Computed values

- H₃PO₄-mediated Ga–O bond scission in the Ga₂O₃ model cluster Ga(OH)₂(H₂O)-OGa(OH)₂(H₂O) in water, 3 further explicit waters, etchant at 1 mol/L, a path on which the metal first binds the new group: LC-ωPBE-D3(BJ)/SMD//B3LYP-D4 (remark: this method missed its lab check; the metal has fewer neighbors than in many solids, so may react far more easily than its film; the metal may hold too few waters; ωB97M-V's barriers on metals are below measured ones; forms with a further bridge, which can be much lower, were left out) Gibbs energy of activation at 25 °C taken as the largest increase from the reactants or any preceding minimum 30.1 kJ/mol, decadic logarithm of the Eyring–Polanyi rate per bond in s⁻¹ at 25 °C with etchant at 1 mol dm⁻³ 7.5
- bare Cu(111), reaction [CH2O3S]H* + RuO4 → [CH2O3S]ORuO2(OH)* at a full inhibitor layer of methanesulfonic acid (bound by MeSO3H → CH3SO3* + ½ H2; 5.4 per nm²), 1.48 nm² cell: r2SCAN+rVV10 (remark: an unconfirmed saddle; the reference layer relaxed to a lower form) q_Bader of the reacting C atom at the transition state -0.28 e, q_Bader of the reacting H atom at the transition state 0.50 e
- the gas-phase ion-pair formation e⁻ + ZrCp(OH)2 → Zr(OH)2⁺ + Cp⁻ + e⁻: ωB97M-V//ωB97X-D3(BJ) (remark: not checked against measurements) thermochemical threshold at 0 K 8.93 eV
- amorphous In-Ga-Zn-O (In:Ga:Zn = 3:1:1), O atom (neighbours In at 2.11 Å (which has 5 O), In at 2.14 Å (6 O), In at 2.18 Å (6 O), In at 2.31 Å (4 O); 2.59 Å from the defect) at an O vacancy (charge 0; the missing O was bonded to 4 In; nearest metals In at 1.9 Å, In at 2.0 Å, In at 2.6 Å, In at 2.6 Å and In at 3.6 Å): LAK ΔSCF on r2SCAN geometries (remark: not checked against measurements; a learned potential made the glass) XPS chemical shift ΔEb of the O 1s level relative to its mean in the defect-free film 0.16 eV